Calculated properties

| Crystal | Symmetry | Case | experimental value | Theory | Remark | Result |
|---|---|---|---|---|---|---|
| GaAlO3 (0001) surface | R-3, No. 148 | film 17.9 angstroms in thickness | - | WC | - | ionization potential 6.6 eV |
| Ru2NiSi6 (1 0 0) surface | Immm, No. 71 | film 5.8 angstroms in thickness | - | GGA-PBE | - | work function 4.8 eV |
| MgGeO3 | C2/m | - | - | GGA-PBEsol | - | electron effective mass 0.31 m_e |
| Hg2SeTe | R3m, No. 160 | - | - | GGA-PBEsol | - | volume 32 Å³/atom |
| Hf4Se3S5 | Cm, No. 8 | - | - | DFT-LDA | - | calculated smallest direct gap 0.538 eV |
| NaNbO3 | R3c | (11-20) surface, 5.5 Å film | bulk NaNbO3 (Pbcm): band gap = 3.28 eV (approximate) | PBE0@PBE | - | calculated band gap 5.9 eV |
| YLuCl6 | C2, No. 5 | two-dimensional (2D) nanosheet, 1 ML | - | r2SCAN+D3(BJ)-ATM | - | electron affinity 3.1 eV |
| Mg2AsH | P4/mmm | - | - | SCAN | - | density of states within about 0.4 eV of the Fermi level 0.043 states/eV per atom |
| Cs2CdClF3 | Immm, No. 71 | - | - | PBE+D3(BJ) | - | electron effective mass 0.51 m_e |
| delta′-niobium nitride | P63/mmc, No. 194 | neutral point defect N_i, Nb-rich limit, 36-atom supercell | - | GGA-PBEsol | - | formation energy 6.8 eV |
| Rb2SnF6 | P-3m1 | (10-10) surface, 5.4 Å film | - | PET-MAD-S 1.6 (machine-learned potential) | - | surface energy 0.3 J/m2 |
| Nb2WMoS8 | P-6m2, No. 187 | point defect Sb_S (site 1 of 4), 1/24 substitution | - | r²SCAN | doubtful: it includes the strain energy of another functional's geometry | substitution energy 2.5 eV |
| PbSn3O4 | Amm2, No. 38 | two-dimensional (2D) nanosheet, N = 2 layers | - | PBE+D3(BJ) | doubtful | ionization potential 4.9 eV |
| Sr2ZrTiO6 | Fm-3m | - | - | GGA-PBEsol | - | volume 13 Å³/atom |
| Li2NbBiO6 | R-3 | neutral Li vacancy, 40-atom cell, from the pure elements | - | MACE-MPA-0+D3(BJ) (machine-learned potential) | - | formation energy 4.6 eV |
| WGeSi (1 1 0) surface | I4mm, No. 107 | film 11.5 angstroms in thickness | - | GGA-PBEsol | - | mean distance to the nearest neighbour 2.554 Å; distance between the film's outermost nuclei 9.558 Å; shortest distance between two atoms 2.484 Å |